ordered Na₀.₅Li₀.₅TaO₃ (R3), -2% (101̄0) biaxial strain
functional: GGA-PBE
cell length c: 13.62 Å
density ρ: 7.135 g/cm3
mean nearest-neighbour (NN) spacing: 1.985 Å
d_min(Li–first shell): 2.137 Å
first-shell Li bond distance (max.): 2.306 Å
(101̄0) out-of-plane strain: 1.138 %

Ga3PAs2 (Cm), -2.4% uniaxial strain along [001]
functional: PBE+D3(BJ)
volume per atom: 22 Å³ per atom